DFT results

one added water molecule (whole or as two hydroxyls) in amorphous InGaZnO4, at a site beside a void where it rests at charge 0 as two hydroxyls, with O bonded to Zn at 2.01 Å, Zn at 2.06 Å, In at 2.20 Å, and O bonded to Ga at 2.02 Å, In at 2.12 Å; DD-PBE0 (remark: a learned potential made the glass; not checked against measurements, and a related check on crystals missed; one site in one model); energy difference ΔE (two hydroxyls minus intact molecule): -0.17 eV